acetic acid adsorbed on AlN(0001), with OH on three in four of the top Al atoms and H2O on the rest, coverage 1.00 per nm², reacted: split into C2H3O2 (on Al) and H (on O), 1 O-H bond opened | HSE06-D3//r2SCAN+rVV10 (remark: not checked against measurements; the slab has an unscreened polarization field; the surface is metastable, as it has a lower form; other products may be lower) | energy change on reactive adsorption of the gas-phase molecule (negative if exothermic) -1.07 eV
adsorption structure of BF3 on bare, non-hydroxylated β-Si3N4(0001), coverage 0.67 per nm², reacted: split into BF2 (on N and Si) and F (on Si), 1 B-F bond opened | rev-vdW-DF2//r2SCAN+rVV10 (remark: not checked against measurements; the surface is metastable, as it has a lower form; other products may be lower) | energy change on reactive adsorption of the gas-phase molecule (negative if exothermic) -3.89 eV
hexafluoroacetylacetone (enol) adsorbed on fluorinated bixbyite In2O3(111), with 3.4 bridging F per nm², coverage 0.56 per nm², reacted: split into C5HO2F6 (on In) and H (on O), 1 O-H bond opened | ωB97M-V//r2SCAN+rVV10 (remark: not checked against measurements; other products may be lower) | energy change on reactive adsorption of the gas-phase molecule (negative if exothermic) -2.05 eV
XeF2 on GaN(0001) with the top Ga atoms 75% OH- and 25% H2O-covered, coverage 0.95 per nm², reacted: split into Xe (unbound) and 2 × F (on Ga), 2 Xe-F bonds opened | RPBE-D3//r2SCAN+rVV10 (remark: not checked against measurements; the slab has an unscreened polarization field; the surface is metastable, as it has a lower form; other products may be lower) | energy change on reactive adsorption of the gas-phase molecule (negative if exothermic) -0.23 eV
Ti(NMe2)4 adsorbed on bare rutile SnO2(110), coverage 0.78 per nm², reacted: split into TiC6H18N3 (on O and Sn) and C2H6N (on O), 1 Ti-N and 1 C-H bonds opened and 1 N-H bond formed | rev-vdW-DF2//r2SCAN+rVV10 (remark: not checked against measurements; electrons probably enter the slab's conduction band, so it's sensitive to the cell and method; depends on the slab's thickness; other products may be lower) | energy change on reactive adsorption of the gas-phase molecule (negative if exothermic) -3.60 eV
HNMe2 adsorbed on zinc-blende ZnS(110), with one H2S for each top Zn, a third of them split into SH and H, coverage 0.82 per nm², reacted: C2H8N (with H from the surface, unbound) | ωB97M-V//r2SCAN+rVV10 (remark: not checked against measurements; the surface is metastable, as it has a lower form; other products may be lower) | energy change on reactive adsorption of the gas-phase molecule (negative if exothermic) -1.22 eV
TMSCl adsorbed on the clean Ni(100) surface, coverage 1.04 per nm², reacted: split into SiC3H9 (on Ni) and Cl (on Ni), 1 Si-Cl bond opened | rev-vdW-DF2 (remark: the same calculation in r2SCAN+rVV10 missed its lab check; other products may be lower) | energy change on reactive adsorption of the gas-phase molecule (negative if exothermic) -1.61 eV
GaEt3 adsorbed on chlorinated rutile TiO2(110), with 2.6 terminal Cl and 2.6 bridging Cl per nm², coverage 0.87 per nm², reacted: split into GaC4H10 (on Cl) and C2H5 (on O), 1 Ga-C bond opened | r2SCAN+rVV10 (remark: not checked against measurements; depends on the slab's thickness; other products may be lower) | energy change on reactive adsorption of the gas-phase molecule (negative if exothermic) -1.67 eV
SiH2Cl2 adsorbed on hydroxylated α-Al2O3(0001), with 5.1 terminal OH and 5.1 bridging OH per nm², coverage 0.73 per nm², reacted: split into SiOH3Cl (with OH from the surface, unbound) and Cl (on Al), 1 Si-Cl bond opened | RPBE-D3//r2SCAN+rVV10 (remark: not checked against measurements; other products may be lower) | energy change on reactive adsorption of the gas-phase molecule (negative if exothermic) -1.06 eV
Si2H6 adsorbed on bare bixbyite Y2O3(111), coverage 0.52 per nm², reacted: split into SiH3 (on Y) and SiH3 (on O), 1 Si-Si bond opened | r2SCAN+rVV10 (remark: not checked against measurements; other products may be lower) | energy change on reactive adsorption of the gas-phase molecule (negative if exothermic) -2.26 eV
SiHCl3 adsorbed on bare hexagonal La2O3(0001), coverage 0.83 per nm², reacted: split into SiHCl2 (on La and O) and Cl (on La), 1 Si-Cl bond opened | RPBE-D3//r2SCAN+rVV10 (remark: not checked against measurements; other products may be lower) | energy change on reactive adsorption of the gas-phase molecule (negative if exothermic) -2.02 eV
O3 adsorbed on an α-cristobalite SiO2(101) slab carrying 4.9 Cl per nm², coverage 0.61 per nm², reacted: O3Cl (with Cl from the surface, on Si) | ωB97M-V//r2SCAN+rVV10 (remark: not checked against measurements; other products may be lower) | energy change on reactive adsorption of the gas-phase molecule (negative if exothermic) -0.47 eV
hexafluorobutadiene adsorbed on Ge(100)-(2×1), with one OH and one H on each dimer, and every OH on the same side of the row, coverage 0.78 per nm², reacted: C4HOF6 (with OH from the surface, on Ge) | HSE06-D3//r2SCAN+rVV10 (remark: not checked against measurements; other products may be lower) | energy change on reactive adsorption of the gas-phase molecule (negative if exothermic) -1.46 eV
atomic N adsorbed on a free monolayer of MoSe2, coverage 0.66 per nm², reacted: SeN (with Se from the surface, on Mo) | HSE06-D3//r2SCAN+rVV10 (remark: not checked against measurements; other products may be lower) | energy change on reactive adsorption of the gas-phase molecule (negative if exothermic) -2.48 eV
HBr-adsorbed slab of hydroxylated tetragonal SrTiO3(001), SrO-ended, with 3.3/nm² OH bridging pairs of Sr and 3.3/nm² lattice OH, coverage 0.83 per nm², reacted: split into Br (on Sr) and H (on O), 1 Br-H bond opened | r2SCAN+rVV10 (remark: not checked against measurements; the real surface's reconstruction is left out; the surface is metastable, as it has a lower form; other products may be lower) | energy change on reactive adsorption of the gas-phase molecule (negative if exothermic) -2.34 eV
dicobalt hexacarbonyl tert-butylacetylene adsorbed on bare Pt(111), coverage 0.94 per nm², reacted: split into Co2C12H9O6 (on Pt) and H (on Pt), 2 Co-C and 1 C-H bonds opened | vdW-DF2 (remark: the same calculation in r2SCAN+rVV10 missed its lab check; other products may be lower) | energy change on reactive adsorption of the gas-phase molecule (negative if exothermic) -2.74 eV
ZrCp(NMe2)3 adsorbed on bare TiN(111), ending in Ti, coverage 0.68 per nm², reacted: split into ZrC11H21N3 (on Ti) and 2 × H (on Ti), 3 C-H bonds opened and 1 Zr-H bond formed | rev-vdW-DF2 (remark: the same calculation in r2SCAN+rVV10 missed its lab check; other products may be lower) | energy change on reactive adsorption of the gas-phase molecule (negative if exothermic) -7.31 eV
magnesocene adsorbed on clean Ta(110), coverage 0.81 per nm², reacted: split into MgC10H8 (on Ta) and 2 × H (on Ta), 2 Mg-C and 2 C-H bonds opened | r2SCAN+rVV10 (remark: this method missed its lab check; other products may be lower) | energy change on reactive adsorption of the gas-phase molecule (negative if exothermic) -5.40 eV
DEZ/IrO2(110) (clean surface), coverage 0.83 per nm², reacted: split into ZnC2H5 (on Ir and O) and C2H5 (on Ir), 1 Zn-C bond opened | vdW-DF2 (remark: the same calculation in r2SCAN+rVV10 missed its lab check; the thin slab distorts; other products may be lower) | energy change on reactive adsorption of the gas-phase molecule (negative if exothermic) -3.14 eV
InMe3 adsorbed on GaAs(100)-(2×2), ending in As dimers with one H each, coverage 0.78 per nm², reacted: split into InC2H6 (on As) and CH3 (on As), 1 In-C bond opened | RPBE-D3//r2SCAN+rVV10 (remark: not checked against measurements; other products may be lower) | energy change on reactive adsorption of the gas-phase molecule (negative if exothermic) -1.55 eV